Computed values

Q: What does r2SCAN+rVV10 give for the reaction Cl(g) → Cl(surface) on Cl-covered Al(111) at a coverage of 14.5 Cl atoms/nm², starting from the clean surface (in-plane supercell area: 0.83 nm2) (remark: this method missed its lab check; a rebuilt layer, which a real surface needn't reach)?
A: The mean reaction energy (from zero up to this coverage) is -3.63 eV.

Task: estimate the r2SCAN+rVV10 result for the reaction O(surface) + 2 HCl(g) → 2 Cl(surface) + H2O(g) on initially bare HfO₂(1̄11) (monoclinic phase), 6.9 O/nm² exchanged, 2 Cl in for every O out (in-plane supercell area: 1.31 nm2) (remark: not checked against measurements; a rebuilt layer, which a real surface needn't reach).
Answer: mean reaction energy (from zero up to this coverage) -0.80 eV and mean reaction energy (from 5.3 per nm² up to this coverage) 0.29 eV

Q: What does RPBE//r2SCAN+rVV10 give for the reaction H(g) → H(surface) on initially bare Si(111), with adatoms and rest atoms (2×2), after adsorbing 1.3 H per nm² (1.53 nm² cell) (remark: r2SCAN+rVV10 missed its lab check on metals)?
A: The mean reaction energy (from zero up to this coverage) is -3.02 eV.